Calculations on the Fe6PtPdNi2 (110) surface (P4mm) (3.7 Å film) with DFT-r2SCAN yield a ⟨dNN⟩ of 2.424 Å, a vertical distance between the film's topmost and bottommost nuclei of 2.293 Å and a minimum interatomic distance of 2.321 Å.
With DFT-r2SCAN, we obtain for the LaCo2AsN (100) surface (Cmcm) (3.7 Å film) a ⟨dNN⟩ of 1.999 Å, a vertical distance between the film's topmost and bottommost nuclei of 2.171 Å and a minimum interatomic distance of 1.764 Å.
With DFT-r2SCAN, we obtain for the TiSi (010) surface (Cmcm) (14.0 Å film) a ⟨dNN⟩ of 2.513 Å, a vertical distance between the film's topmost and bottommost nuclei of 11.66 Å and a minimum interatomic distance of 2.387 Å.
Calculations on the CaNbIr2Al (100) surface (I-4m2) (4.1 Å film) with DFT-r2SCAN yield a ⟨dNN⟩ of 2.529 Å, a vertical distance between the film's topmost and bottommost nuclei of 2.165 Å and a minimum interatomic distance of 2.417 Å.
Calculations on the (100) surface of Hf2CuGa2 (P4/mbm) (12.7 Å film) with DFT-r2SCAN yield a ⟨dNN⟩ of 2.598 Å, a vertical distance between the film's topmost and bottommost nuclei of 12.22 Å and a minimum interatomic distance of 2.408 Å.
With DFT-r2SCAN, we obtain for the V2ZnN (11-20) surface (R-3m) (7.1 Å film) a ⟨dNN⟩ of 2.092 Å, a vertical distance between the film's topmost and bottommost nuclei of 6.075 Å and a minimum interatomic distance of 1.850 Å.
With DFT-r2SCAN, we obtain for the (010) surface of Si2CGe (Cm) (8.3 Å film) a ⟨dNN⟩ of 1.899 Å, a vertical distance between the film's topmost and bottommost nuclei of 7.110 Å and a minimum interatomic distance of 1.776 Å.
With DFT-HSE06, we obtain for the YCuSe2 (11-20) surface (P3m1) (6.1 Å film) a ⟨dNN⟩ of 2.488 Å, a vertical distance between the film's topmost and bottommost nuclei of 4.432 Å and a minimum interatomic distance of 2.347 Å.
Calculations on the LiRuO3 (11-20) surface (R3c) (5.0 Å film) with DFT-PBEsol yield a ⟨dNN⟩ of 1.854 Å, a vertical distance between the film's topmost and bottommost nuclei of 4.457 Å and a minimum interatomic distance of 1.749 Å.
Calculations on the Ni3Sn2Sb2 (010) surface (Cm) (4.0 Å film) with DFT-r2SCAN yield a ⟨dNN⟩ of 2.513 Å, a vertical distance between the film's topmost and bottommost nuclei of 2.939 Å and a minimum interatomic distance of 2.500 Å.
With DFT-r2SCAN, we obtain for the YNb2B6 (10-10) surface (P6/mmm) (18.8 Å film) a ⟨dNN⟩ of 2.012 Å, a vertical distance between the film's topmost and bottommost nuclei of 17.36 Å and a minimum interatomic distance of 1.750 Å.
With DFT-HSE06, we obtain for the CaAl2Si2-type BaMg2As2 (11-20) surface (13.4 Å film) a ⟨dNN⟩ of 2.777 Å, a vertical distance between the film's topmost and bottommost nuclei of 11.26 Å and a minimum interatomic distance of 2.598 Å.
Calculations on the La2InGe (110) surface (Amm2) (9.4 Å film) with DFT-r2SCAN yield a ⟨dNN⟩ of 2.978 Å, a vertical distance between the film's topmost and bottommost nuclei of 7.876 Å and a minimum interatomic distance of 2.786 Å.
With r²SCAN+D3(BJ), we obtain for an ultrathin sheet of VSb3Se8 (R-3m) (1 layer) a ⟨dNN⟩ of 2.622 Å, a vertical height h between the lowest and highest atoms of 3.337 Å and a cell parameter a of 7.583 Å.
Calculations on the (100) surface of Cu2HfS2Se (C2/m) (9.2 Å film) with DFT-HSE06 yield a ⟨dNN⟩ of 2.319 Å, a vertical distance between the film's topmost and bottommost nuclei of 7.234 Å and a minimum interatomic distance of 2.227 Å.
With DFT-r2SCAN, we obtain for the (111) surface of MgGa3 (Pm-3m) (4.8 Å film) a ⟨dNN⟩ of 2.893 Å, a vertical distance between the film's topmost and bottommost nuclei of 2.529 Å and a minimum interatomic distance of 2.882 Å.
Calculations on a (10-10) film of LaRhGa (about 12 Å thick (on the ordered crystal's own axes), with Zr for the outermost La) with DFT-PBEsol yield a ⟨dNN⟩ of 2.657 Å, a vertical height h between the lowest and highest atoms of 10.20 Å and a distance from a substituted site to the nearest host atom in the film of 2.502 Å.
Calculations on the BaAgZn2 (11-20) surface (R3m) (9.0 Å film) with DFT-r2SCAN yield a ⟨dNN⟩ of 2.797 Å, a vertical distance between the film's topmost and bottommost nuclei of 7.217 Å and a minimum interatomic distance of 2.575 Å.
With DFT-HSE06, we obtain for the LiLuS2 (101) surface (I41/amd) (9.5 Å film) a ⟨dNN⟩ of 2.534 Å, a vertical distance between the film's topmost and bottommost nuclei of 8.337 Å and a minimum interatomic distance of 2.437 Å.
With DFT-PBEsol, we obtain for a film, in (11-20) orientation, of Ca2N (about 7 Å thick, with Sr for the outermost Ca) a ⟨dNN⟩ of 2.284 Å, a vertical height h between the lowest and highest atoms of 5.705 Å and a distance from a substituted site to the nearest host atom in the film of 2.303 Å.
Calculations on the ordered Hg0.25Zn0.75Se (11-20) surface (P3m1) (6.1 Å film) with DFT-HSE06 yield a ⟨dNN⟩ of 2.437 Å, a vertical distance between the film's topmost and bottommost nuclei of 4.730 Å and a minimum interatomic distance of 2.383 Å.
With DFT-PBEsol, we obtain for the PdRuF6 (10-10) surface (R-3) (5.8 Å film) a ⟨dNN⟩ of 1.896 Å, a vertical distance between the film's topmost and bottommost nuclei of 7.077 Å and a minimum interatomic distance of 1.835 Å.
With DFT-r2SCAN, we obtain for the ordered Hf0.5Zr1.5N (010) surface (Amm2) (11.4 Å film) a ⟨dNN⟩ of 2.224 Å, a vertical distance between the film's topmost and bottommost nuclei of 10.45 Å and a minimum interatomic distance of 2.174 Å.
With DFT-r2SCAN, we obtain for the Ge3Si2C (11-20) surface (P3m1) (5.5 Å film) a ⟨dNN⟩ of 2.161 Å, a vertical distance between the film's topmost and bottommost nuclei of 4.774 Å and a minimum interatomic distance of 1.597 Å.
Calculations on the Sc2CuGa2 (100) surface (P4/mbm) (12.9 Å film) with DFT-r2SCAN yield a ⟨dNN⟩ of 2.614 Å, a vertical distance between the film's topmost and bottommost nuclei of 11.93 Å and a minimum interatomic distance of 2.460 Å.
Calculations on a film, in (100) orientation, of Ta3W2Mo (about 8 Å thick (on the ordered crystal's own axes), with Nb for the outermost W) with DFT-PBEsol yield a ⟨dNN⟩ of 2.644 Å, a vertical height h between the lowest and highest atoms of 7.088 Å and a distance from a substituted site to the nearest host atom in the film of 2.567 Å.
With DFT-HSE06, we obtain for the AcGaF6 (11-20) surface (R-3m) (10.7 Å film) a ⟨dNN⟩ of 1.981 Å, a vertical distance between the film's topmost and bottommost nuclei of 9.700 Å and a minimum interatomic distance of 1.870 Å.
Calculations on a film, in (11-20) orientation, of V2AlC (about 7 Å thick (on the ordered crystal's own axes), with In for the outermost Al) with DFT-PBEsol yield a ⟨dNN⟩ of 2.133 Å, a vertical height h between the lowest and highest atoms of 6.116 Å and a distance from a substituted site to the nearest host atom in the film of 2.763 Å.
Calculations on the LaRhGe2 (001) surface (Cmcm) (8.7 Å film) with DFT-r2SCAN yield a ⟨dNN⟩ of 2.653 Å, a vertical distance between the film's topmost and bottommost nuclei of 6.694 Å and a minimum interatomic distance of 2.451 Å.
Calculations on the MgZn6Ga2 (010) surface (Immm) (7.4 Å film) with DFT-r2SCAN yield a ⟨dNN⟩ of 2.549 Å, a vertical distance between the film's topmost and bottommost nuclei of 8.081 Å and a minimum interatomic distance of 2.453 Å.
With DFT-HSE06, we obtain for the ordered GaAs0.8Sb0.2 (100) surface (I-4m2) (6.1 Å film) a ⟨dNN⟩ of 2.476 Å, a vertical distance between the film's topmost and bottommost nuclei of 4.845 Å and a minimum interatomic distance of 2.449 Å.
With DFT-r2SCAN, we obtain for the CdTe (101) surface (P42/mnm) (11.9 Å film) a ⟨dNN⟩ of 2.783 Å, a vertical distance between the film's topmost and bottommost nuclei of 10.18 Å and a minimum interatomic distance of 2.742 Å.